DFT results

| Formula | Symmetry | System | Method | E<sub>f</sub> [eV] |
|---|---|---|---|---|
| scandium zirconium manganese antimonide Sc<sub>3</sub>Zr<sub>3</sub>MnSb<sub>2</sub> | #189 | neutral Sb monovacancy (V<sub>Sb</sub>), 27 atoms per supercell, pure elements as reference | PET-OMat-S (machine-learned potential) | 3.57 |
| NaGeP | #186 | neutral H at an interstitial site (H<sub>i</sub>), 24 atoms per supercell, pure elements as reference | r²SCAN | 0.95 |
| intermetallic CoNi<sub>3</sub> | #187 | neutral Ni on the Co site (Ni<sub>Co</sub>), 36-atom cell, Ni-rich growth conditions | r²SCAN | 0.23 |
| indium gallium aluminum nitride In<sub>4</sub>GaAl<sub>3</sub>N<sub>8</sub> | #8 | neutral N monovacancy (V<sub>N</sub>) (site 6 of 8), 32 atoms per supercell, pure elements as reference | PBEsol | 1.68 |